Calculated properties

Formula  Space group  System  Functional  Remark  Result  experimental value
Ge7Sn2Si  Imm2  -  GGA-PBEsol  -  formation energy 0.04 eV per atom  -
Ba2TiSnO6  Fm-3m  -  LDA  -  static dielectric constant ε_0 27.0  -
ScAlN2  I41/amd  -  GGA-PBEsol  -  cell parameter a 4.355 Å; c 8.352 Å; density 4.191 g/cm³; average distance from each atom to its closest neighbor 2.037 Å; min. internuclear distance 1.990 Å  -
TaNb2Co8Ni  Pmm2  -  LDA  -  largest on-site spin moment 0.214 Bohr magnetons  -
cuprous oxide  Pn-3m, no. 224  neutral interstitial fluorine atom, 24-site supercell  PBE+D3(BJ)  doubtful: the moment doesn't fit the electron count, so bands are partly filled on this k-mesh  net magnetic moment of the simulation cell (spin only) 0.715 Bohr magnetons; largest on-site spin moment 0.086 Bohr magnetons  -
AlIn4P3Sb2  Cm, no. 8  neutral phosphorus vacancy (site 2 of 3), 30-atom supercell, elemental reference states  SevenNet-l3i5+D3(BJ) (machine-learned potential)  -  formation energy E_f 2.09 eV  -
HgSr  R-3m, no. 166  -  GGA-PBEsol  -  cell parameter a 5.545 Å; c 6.793 Å; density 7.937 g/cm³; average distance from each atom to its closest neighbor 3.396 Å; average distance from Sr to its 8 nearest neighbors 3.396 Å  -
InB5Al2N8  I-4m2, no. 119  neutral antisite aluminum on the boron sublattice (4-fold site), 32-atom supercell, elemental reference states  PBEsol+D3(BJ)  doubtful: it includes the strain energy of another functional's geometry  formation energy E_f -1.43 eV  -
InLiRb2Cl6  Fm-3m, no. 225  -  GGA-PBEsol  -  volume per atom 25.7 A^3/atom  -
Bi2As2Se3Te3  Pm  -  HSEsol  -  computed E_g 0.25 eV  -
WGeSi  I4mm, no. 107  aluminum-for-silicon substitution, 1 of 9 replaced  GGA-PBE  -  DOS within ~0.4 eV of E_F 0.213 states/eV per atom  -
TaMoN2  P-6  -  PET-OMat-S (machine-learned potential)  -  c44 142.1 GPa; Voigt-Reuss-Hill Poisson ratio ν_VRH 0.318  -
InSc2N3  P-3m1, no. 164  (10-10) facet, 8.4 Å thick film  r²SCAN  -  computed min. direct gap 0.474 eV  -
ilmenite-type LiNbO3  R-3  (10-11) surface, 4.3 Å film  HSE06@PBE  -  E_vac − E_VBM 8.29 eV  -
MoTiC  I-4m2, no. 119  (100) facet, 4.2 Å thick film  r²SCAN  -  surface energy 2.12 J m-2  -
Al2GaP2As  P3m1, no. 156  (11-20) facet, 3.9 Å thick film  MACE-MPA-0 (machine-learned potential)  -  surface energy 0.66 J m-2  -
Rh4ZnMgO8  F-43m, no. 216  -  MACE-MPA-0 (machine-learned potential)  -  isotropic shear modulus μ (Hill approximation) 40.62 GPa; modulus of elasticity (Hill average) 112.4 GPa; highest phonon frequency at q = 0 for the cell used in the calculation 542.2 cm⁻¹; energy relative to the composition-weighted average of MgRh2O4 and ZnRh2O4 in their Fd-3m forms 1.606 meV/atom; Voigt-Reuss-Hill Poisson ratio ν_VRH 0.383; longitudinal acoustic velocity (polycrystalline average) 5.774 km s⁻¹  -
Si2GeO6  C222  -  SevenNet-l3i5 (machine-learned potential)  doubtful: the cell and its end members may not have kept one structure  energy relative to the composition-weighted average of SiO2 and GeO2 in their P6422 forms 4.505 meV/atom  -
Cu5Ni  Cmmm, no. 65  (010) facet, 10.6 Å thick film  optB88-vdW  -  DOS within ~0.2 eV of E_F 0.397 states/eV per atom  -
cadmium oxide  -  (001) slab, about 12 Å thick, with magnesium in place of the outermost cadmium  revPBE+D3(BJ)  -  EA 4.23 eV  -
Mo2Hf2CN  Cmmm, no. 65  (100) facet, 7.0 Å thick film  GGA-PBEsol  -  DOS within ~0.2 eV of E_F 0.931 states/eV per atom  -
GaInP2  P3m1, no. 156  (11-20) facet, 4.0 Å thick film  PBEsol+D3  -  E_vac − E_VBM 5.58 eV  -
scandium aluminate  R3c, no. 161  -  B3LYP  -  computed E_g 6.81 eV  -
hexagonal tungsten carbide  P-6m2, no. 187  (11-20) facet, 8.8 Å thick film  PW91  -  E_vac − E_F 4.71 eV  WC (P-6m2): work function = 3.6 eV (Richardson value, A = 2.7 A/cm2K2, thermionic emission)